{"formula": "GeH(OH)2⁺ + OH + 2e⁻ channel in electron ionization of gas-phase GeH(OH)3", "xc": "PBE0-D3(BJ)//ωB97X-D3(BJ)", "remark": "not checked against measurements", "thermochemical threshold E_th(0 K) [eV]": 11.83}
{"formula": "Lu5Ir2", "sg": "C2/c", "case": "r2SCAN-optimized geometry with lattice parameters b < c < a", "xc": "r²SCAN with spin–orbit coupling + Boltzmann transport with a constant mean free path", "remark": "the same calculation in r2SCAN missed its lab check", "apparent Hall density at T = 295 K based on the magnitude of the average R_H [×10²² cm⁻³]": 1.85, "μ_Hall/ℓ (T = 295 K, MFP ℓ in nm) [cm2/V·s]": 0.778}
{"formula": "a-InGaZnO4 at a low density of 5.24 g/cm³", "case": "Zn atom (neighbours O at 1.90 and 2.03 Å; H at 1.57 and 1.91 Å; nearest metal Ga at 3.01 Å; 1.57 Å from the defect) at an O vacancy holding two H (charge 0; as two H on metals; the missing O was bonded to 1 In, 1 Ga and 1 Zn; nearest metals Ga at 1.7 Å, Zn at 1.8 Å, In at 2.7 Å, Zn at 2.8 Å and In at 3.5 Å)", "xc": "r²SCAN ΔSCF", "remark": "not checked against measurements; a learned potential made the glass", "Zn 2p core-level shift (CLS) from the mean Zn binding energy in the pristine film [eV]": 0.14}
{"formula": "gas-phase reaction RuHBr2 → RuBr + HBr", "xc": "transition-state theory on ωB97M(2)//PBE0-D3(BJ)", "remark": "not checked against measurements; the saddle lies below the separated products; spin-orbit coupling is treated only roughly", "log10 k_uni (s⁻¹) in the high-pressure limit at 200 °C": -7.0, "log10 k_uni (s⁻¹) in the high-pressure limit at 300 °C": -2.9, "log10 k_uni (s⁻¹) in the high-pressure limit at 400 °C": -0.1}